{"compound": "bare Mo(110)", "system": "surface Mo atom (bonded to 10 Mo, and to O of the adsorbate; 0.1 Å above the adsorbate-free surface's top heavy atom; one of 3 alike) beside intact adsorbed Si(nPr)(OMe)3, coverage 0.65 per nm²", "method": "r²SCAN+rVV10", "remark": "at best metastable, as a reacted form is lower", "shortest bond length Mo-Mo [Å]": 2.71, "longest bond length Mo-Mo [Å]": 3.16, "bond length Mo-O (to the adsorbate) [Å]": 2.34}